Calculated properties

crystal; space group; theory; theoretical minimum direct band gap [eV]
ZrSnO4; P2/c; HSE; 5.42